ωB97M-V without VV10//ωB97X-D3(BJ) run on gaseous GaMe(iPr), name: isopropyl(methyl)gallium finished: electric dipole moment = 0.51 D
ωB97X-D3(BJ) run on gaseous PtF6 finished: electric dipole moment = 0.00 D
PBE0-D3(BJ) run on gaseous ZnF2 finished: molecular dipole moment = 0.00 D, orbital energy of the HOMO = -10.58 eV, computed ΔE_HOMO-LUMO = 8.65 eV, E_ZPE = 10.4 kJ mol⁻¹, S° at T = 298 K = 252 J/(mol K), harmonic frequency of the strongest IR band = 787 1/cm
scalar-relativistic r2SCAN run on neutral Br atom interacting with a neutral Sr atom in vacuum, sign convention: + for a positive Sr end, state: lowest found finished: dipole moment μ at an interatomic distance of 0.7 Å = 1.44 D, dipole moment μ at an interatomic distance of 0.8 Å = 1.49 D, dipole moment μ at an interatomic distance of 0.9 Å = 1.44 D, dipole moment μ at an interatomic distance of 1 Å = -0.09 D, dipole moment μ at an interatomic distance of 1.1 Å = 0.25 D, dipole moment μ at an interatomic distance of 1.2 Å = 0.46 D
ωB97M-V without VV10//ωB97X-D3(BJ) run on gaseous MoCp2Br2, name: dibromobis(cyclopentadienyl)molybdenum finished: electric dipole moment = 7.74 D
rev-vdW-DF2 run on gaseous Ga(dmap)2Cl, from the crystal with space group P-1, 2 formula units per primitive cell finished: electric dipole moment = 2.19 D, lowest harmonic frequency ω_min = 30 1/cm, mean Ga-Cl bond length = 2.221 Å, mean Ga-O bond length = 1.868 Å, mean Ga-N bond length = 2.201 Å
ωB97M-V without VV10//ωB97X-D3(BJ) run on gaseous TiCpH2, name: (cyclopentadienyl)dihydridotitanium finished: electric dipole moment = 2.03 D
scalar-relativistic r2SCAN run on an isolated pair of neutral F and Co atoms, lowest electronic state found, positive if the Co end is positive finished: dipole moment μ at an interatomic distance of 0.125 Å = -0.19 D, dipole moment μ at an interatomic distance of 0.15 Å = -0.40 D, dipole moment μ at an interatomic distance of 0.2 Å = 0.07 D, dipole moment μ at an interatomic distance of 0.25 Å = 2.47 D, dipole moment μ at an interatomic distance of 0.3 Å = 1.87 D, dipole moment μ at an interatomic distance of 0.35 Å = 1.24 D
ωB97M-V without VV10//ωB97X-D3(BJ) run on gaseous Ni(CO)2(OH2), name: aquadicarbonylnickel finished: electric dipole moment = 5.17 D
scalar-relativistic r2SCAN run on an isolated pair of neutral Fe and As atoms, lowest electronic state found, positive if the As end is positive finished: dipole moment μ at an interatomic distance of 2 Å = -3.24 D
ωB97M-V without VV10//ωB97X-D3(BJ) run on gaseous CFBr2I, name: dibromofluoroiodomethane finished: electric dipole moment = 0.73 D
scalar-relativistic r2SCAN run on neutral Mn atom interacting with a neutral Br atom in vacuum, sign convention: + for a positive Br end, state: lowest found finished: dipole moment μ at an interatomic distance of 0.25 Å = 0.49 D, dipole moment μ at an interatomic distance of 0.3 Å = 1.35 D, dipole moment μ at an interatomic distance of 0.35 Å = 0.95 D, dipole moment μ at an interatomic distance of 0.4 Å = 2.97 D, dipole moment μ at an interatomic distance of 0.45 Å = 2.81 D, dipole moment μ at an interatomic distance of 0.5 Å = 3.99 D